Simulation summary

Formula, Case, Method, Total intrinsic atomic orbital charge on the outer waters [e]
aqueous [Co(C5H7NO4)(H2O)3], "octahedral, quartet, ligand bound by 1 amine N and 2 carboxyl O; ligand, in any protonation state: L-glutamate", ωB97M-V/SMD//B3LYP-D4 with 12 explicit outer waters, -0.09
GaF3(OH)(H2O)2⁻ (aq), singlet octahedral complex, ωB97M-V/SMD//B3LYP-D4 with 12 explicit outer waters, -0.19